DFT results

We ran r2SCAN+rVV10 on tetragonal Zr5FeSn2 (I4/mcm) and found that its transport spin polarization (negative if minority spins dominate) is -23 %, its rms Fermi velocity is 2.73 10⁵ m/s, its smallest unscreened plasma frequency for any polarisation direction is 1.63 eV, its electron mean free path–resistivity product λρ_0 is 22.8 10⁻¹⁶ Ω m², its best-axis ρλ product is 11.4 10⁻¹⁶ Ω m² and its ρλ along the worst axis is 45.5 10⁻¹⁶ Ω m².

When SrNi2Si (Pmmn) is calculated with r2SCAN+rVV10, the transport spin polarization (negative if minority spins dominate) is 0.0 %, the rms Fermi velocity is 5.84 10⁵ m/s, the smallest unscreened plasma frequency for any polarisation direction is 1.10 eV, the electron mean free path–resistivity product λρ_0 is 18.6 10⁻¹⁶ Ω m², the best-axis ρλ product is 12.2 10⁻¹⁶ Ω m² and the ρλ along the worst axis is 156.5 10⁻¹⁶ Ω m².

We ran r2SCAN+rVV10 on rhombohedral Zr5Sn2C3 (R-3m) and found that its transport spin polarization (negative if minority spins dominate) is 0.0 %, its rms Fermi velocity is 6.81 10⁵ m/s, its smallest unscreened plasma frequency for any polarisation direction is 2.76 eV, its electron mean free path–resistivity product λρ_0 is 18.2 10⁻¹⁶ Ω m², its best-axis ρλ product is 14.3 10⁻¹⁶ Ω m² and its ρλ along the worst axis is 40.4 10⁻¹⁶ Ω m².

When TaWTe (P4/nmm) is calculated with DFT (r2SCAN), the transport spin polarization (negative if minority spins dominate) is 0.0 %, the smallest unscreened plasma frequency for any polarisation direction is 1.49 eV, the free-carrier plasma frequency along the direction where it is highest is 4.41 eV, the electron mean free path–resistivity product λρ_0 is 18.1 10⁻¹⁶ Ω m², the best-axis ρλ product is 13.0 10⁻¹⁶ Ω m² and the ρλ along the worst axis is 85.1 10⁻¹⁶ Ω m².

When orthorhombic YPdAl is calculated with DFT (r2SCAN), the transport spin polarization (negative if minority spins dominate) is 0.0 %, the smallest unscreened plasma frequency for any polarisation direction is 2.76 eV, the free-carrier plasma frequency along the direction where it is highest is 3.93 eV, the electron mean free path–resistivity product λρ_0 is 19.8 10⁻¹⁶ Ω m², the best-axis ρλ product is 16.7 10⁻¹⁶ Ω m² and the ρλ along the worst axis is 26.2 10⁻¹⁶ Ω m².

We ran DFT (r2SCAN) on hexagonal MoNiP2 (P6_3/mmc) and found that its transport spin polarization (negative if minority spins dominate) is 0.0 %.

When hexagonal ScMoC2 (P6_3/mmc) is calculated with DFT (PBEsol), the transport spin polarization (negative if minority spins dominate) is 0.0 %.

We ran r2SCAN+rVV10 on tetragonal Th2AlH4 (I4/mcm) and found that its transport spin polarization (negative if minority spins dominate) is 0.0 %, its rms Fermi velocity is 5.50 10⁵ m/s, its smallest unscreened plasma frequency for any polarisation direction is 3.01 eV, its electron mean free path–resistivity product λρ_0 is 24.9 10⁻¹⁶ Ω m², its best-axis ρλ product is 18.4 10⁻¹⁶ Ω m² and its ρλ along the worst axis is 30.2 10⁻¹⁶ Ω m².

We ran DFT (r2SCAN) on tetragonal RuGa2Sn (P4_2/mnm) and found that its transport spin polarization (negative if minority spins dominate) is 0.0 %, its smallest unscreened plasma frequency for any polarisation direction is 0.78 eV, its free-carrier plasma frequency along the direction where it is highest is 1.27 eV, its electron mean free path–resistivity product λρ_0 is 105.9 10⁻¹⁶ Ω m², its best-axis ρλ product is 66.9 10⁻¹⁶ Ω m² and its ρλ along the worst axis is 149.5 10⁻¹⁶ Ω m².

We ran DFT (r2SCAN) on AuZn2 (Cmcm) and found that its transport spin polarization (negative if minority spins dominate) is 0.0 %.

We ran DFT (PBE) on orthorhombic Y2MgZn2 (Cmmm) and found that its transport spin polarization (negative if minority spins dominate) is 0.0 %.

We ran r2SCAN+rVV10 on tetragonal KCo2As2 (I4/mmm) and found that its transport spin polarization (negative if minority spins dominate) is 0.0 %, its rms Fermi velocity is 4.60 10⁵ m/s, its smallest unscreened plasma frequency for any polarisation direction is 1.52 eV, its electron mean free path–resistivity product λρ_0 is 23.0 10⁻¹⁶ Ω m², its best-axis ρλ product is 16.6 10⁻¹⁶ Ω m² and its ρλ along the worst axis is 101.2 10⁻¹⁶ Ω m².

We ran DFT (r2SCAN) on Pd3HgTl2 (P6/mmm) and found that its transport spin polarization (negative if minority spins dominate) is 0.0 %.

When Sr3N (P63/mcm) is calculated with DFT (r2SCAN), the transport spin polarization (negative if minority spins dominate) is 0.0 %, the smallest unscreened plasma frequency for any polarisation direction is 2.62 eV, the ħω_p,max (r2SCAN) is 3.18 eV, the electron mean free path–resistivity product λρ_0 is 27.8 10⁻¹⁶ Ω m², the best-axis ρλ product is 21.3 10⁻¹⁶ Ω m² and the ρλ along the worst axis is 32.7 10⁻¹⁶ Ω m².

We ran r2SCAN+rVV10 on rhombohedral Li5Zn4Si4 (R3m) and found that its transport spin polarization (negative if minority spins dominate) is 0.0 %, its rms Fermi velocity is 7.58 10⁵ m/s, its smallest unscreened plasma frequency for any polarisation direction is 0.88 eV, its electron mean free path–resistivity product λρ_0 is 34.1 10⁻¹⁶ Ω m², its best-axis ρλ product is 23.4 10⁻¹⁶ Ω m² and its ρλ along the worst axis is 367.2 10⁻¹⁶ Ω m².

We ran DFT (r2SCAN) on tetragonal HfSbTe (P4/nmm) and found that its transport spin polarization (negative if minority spins dominate) is 0.0 %, its smallest unscreened plasma frequency for any polarisation direction is 1.41 eV, its free-carrier plasma frequency along the direction where it is highest is 4.97 eV, its electron mean free path–resistivity product λρ_0 is 20.3 10⁻¹⁶ Ω m², its best-axis ρλ product is 14.8 10⁻¹⁶ Ω m² and its ρλ along the worst axis is 81.5 10⁻¹⁶ Ω m².

We ran DFT (r2SCAN) on hexagonal ScCd3 (P6_3/mmc) and found that its transport spin polarization (negative if minority spins dominate) is 0.0 %, its smallest unscreened plasma frequency for any polarisation direction is 4.44 eV, its free-carrier plasma frequency along the direction where it is highest is 4.58 eV, its electron mean free path–resistivity product λρ_0 is 14.5 10⁻¹⁶ Ω m², its best-axis ρλ product is 13.0 10⁻¹⁶ Ω m² and its ρλ along the worst axis is 15.4 10⁻¹⁶ Ω m².

When PdTa2Se6 (C2/m) is calculated with r2SCAN+rVV10, the transport spin polarization (negative if minority spins dominate) is 0.0 %, the rms Fermi velocity is 3.63 10⁵ m/s, the smallest unscreened plasma frequency for any polarisation direction is 0.28 eV, the electron mean free path–resistivity product λρ_0 is 81.8 10⁻¹⁶ Ω m², the best-axis ρλ product is 32.9 10⁻¹⁶ Ω m² and the largest intraband plasma frequency is 2.56 eV.

We ran DFT (r2SCAN) on tetragonal BaMg4Ge3 (P4/mmm) and found that its transport spin polarization (negative if minority spins dominate) is 0.0 %, its smallest unscreened plasma frequency for any polarisation direction is 1.01 eV, its free-carrier plasma frequency along the direction where it is highest is 1.08 eV, its electron mean free path–resistivity product λρ_0 is 174.9 10⁻¹⁶ Ω m², its best-axis ρλ product is 167.3 10⁻¹⁶ Ω m² and its ρλ along the worst axis is 192.2 10⁻¹⁶ Ω m².

We ran r2SCAN+rVV10 on orthorhombic Ca7Zn4Ga4 (Immm) and found that its transport spin polarization (negative if minority spins dominate) is 0.0 %, its rms Fermi velocity is 4.91 10⁵ m/s, its smallest unscreened plasma frequency for any polarisation direction is 1.04 eV, its electron mean free path–resistivity product λρ_0 is 18.5 10⁻¹⁶ Ω m², its best-axis ρλ product is 10.8 10⁻¹⁶ Ω m² and its ρλ along the worst axis is 156.3 10⁻¹⁶ Ω m².

We ran r2SCAN+rVV10 on Ba5CdSb2 (I4/mcm) and found that its transport spin polarization (negative if minority spins dominate) is 23 %, its rms Fermi velocity is 2.66 10⁵ m/s, its smallest unscreened plasma frequency for any polarisation direction is 1.10 eV, its electron mean free path–resistivity product λρ_0 is 76.1 10⁻¹⁶ Ω m², its best-axis ρλ product is 49.0 10⁻¹⁶ Ω m² and its ρλ along the worst axis is 105.3 10⁻¹⁶ Ω m².

When tetragonal NaAg5As (P4/nmm) is calculated with r2SCAN+rVV10, the transport spin polarization (negative if minority spins dominate) is 0.0 %, the rms Fermi velocity is 6.90 10⁵ m/s, the smallest unscreened plasma frequency for any polarisation direction is 2.44 eV, the electron mean free path–resistivity product λρ_0 is 17.3 10⁻¹⁶ Ω m², the best-axis ρλ product is 12.8 10⁻¹⁶ Ω m² and the ρλ along the worst axis is 56.0 10⁻¹⁶ Ω m².

When tetragonal LuCoC (P4_2/mmc) is calculated with r2SCAN+rVV10, the transport spin polarization (negative if minority spins dominate) is -17 %, the rms Fermi velocity is 3.13 10⁵ m/s, the smallest unscreened plasma frequency for any polarisation direction is 2.05 eV, the electron mean free path–resistivity product λρ_0 is 24.5 10⁻¹⁶ Ω m², the best-axis ρλ product is 22.3 10⁻¹⁶ Ω m² and the ρλ along the worst axis is 30.6 10⁻¹⁶ Ω m².

We ran r2SCAN+rVV10 on LiSr2Sn3 (P6/mmm) and found that its transport spin polarization (negative if minority spins dominate) is 0.0 %, its rms Fermi velocity is 5.18 10⁵ m/s, its smallest unscreened plasma frequency for any polarisation direction is 1.82 eV, its electron mean free path–resistivity product λρ_0 is 39.7 10⁻¹⁶ Ω m², its best-axis ρλ product is 20.4 10⁻¹⁶ Ω m² and its ρλ along the worst axis is 75.6 10⁻¹⁶ Ω m².

We ran r2SCAN+rVV10 on Li3Pt2F (R-3m) and found that its transport spin polarization (negative if minority spins dominate) is 0.0 %, its rms Fermi velocity is 9.52 10⁵ m/s, its smallest unscreened plasma frequency for any polarisation direction is 0.76 eV, its electron mean free path–resistivity product λρ_0 is 12.8 10⁻¹⁶ Ω m², its best-axis ρλ product is 8.6 10⁻¹⁶ Ω m² and its ρλ along the worst axis is 509.5 10⁻¹⁶ Ω m².

When cubic Mn2AuHg (Fm-3m) is calculated with DFT (r2SCAN), the transport spin polarization (negative if minority spins dominate) is 0.0 %, the smallest unscreened plasma frequency for any polarisation direction is 5.66 eV, the free-carrier plasma frequency along the direction where it is highest is 5.66 eV, the electron mean free path–resistivity product λρ_0 is 11.2 10⁻¹⁶ Ω m², the best-axis ρλ product is 11.2 10⁻¹⁶ Ω m² and the ρλ along the worst axis is 11.2 10⁻¹⁶ Ω m².

When orthorhombic Nb2WO7F (Cmmm) is calculated with r2SCAN+rVV10, the transport spin polarization (negative if minority spins dominate) is 0.0 %, the rms Fermi velocity is 5.17 10⁵ m/s, the smallest unscreened plasma frequency for any polarisation direction is 1.58 eV, the electron mean free path–resistivity product λρ_0 is 23.5 10⁻¹⁶ Ω m², the best-axis ρλ product is 10.1 10⁻¹⁶ Ω m² and the ρλ along the worst axis is 83.4 10⁻¹⁶ Ω m².

We ran DFT (r2SCAN) on tetragonal La5Sn3 (I4/mcm) and found that its transport spin polarization (negative if minority spins dominate) is 15 %, its smallest unscreened plasma frequency for any polarisation direction is 1.32 eV, its free-carrier plasma frequency along the direction where it is highest is 2.63 eV, its electron mean free path–resistivity product λρ_0 is 37.2 10⁻¹⁶ Ω m², its best-axis ρλ product is 21.8 10⁻¹⁶ Ω m² and its ρλ along the worst axis is 57.6 10⁻¹⁶ Ω m².

We ran DFT (r2SCAN) on monoclinic Li2Sc3O5 (C2/m) and found that its transport spin polarization (negative if minority spins dominate) is 0.0 %.

When tetragonal Mn3CuAg (P4/nmm) is calculated with DFT (r2SCAN), the transport spin polarization (negative if minority spins dominate) is 0.0 %, the smallest unscreened plasma frequency for any polarisation direction is 2.34 eV, the free-carrier plasma frequency along the direction where it is highest is 4.53 eV, the electron mean free path–resistivity product λρ_0 is 14.5 10⁻¹⁶ Ω m², the best-axis ρλ product is 11.3 10⁻¹⁶ Ω m² and the ρλ along the worst axis is 33.0 10⁻¹⁶ Ω m².

When orthorhombic V3AsN (Cmcm) is calculated with r2SCAN+rVV10, the transport spin polarization (negative if minority spins dominate) is 0.0 %, the rms Fermi velocity is 2.66 10⁵ m/s, the smallest unscreened plasma frequency for any polarisation direction is 2.86 eV, the electron mean free path–resistivity product λρ_0 is 14.8 10⁻¹⁶ Ω m², the best-axis ρλ product is 13.7 10⁻¹⁶ Ω m² and the ρλ along the worst axis is 16.8 10⁻¹⁶ Ω m².

We ran DFT (r2SCAN) on hexagonal Pd2Tl (P6_3/mmc) and found that its transport spin polarization (negative if minority spins dominate) is 0.0 %.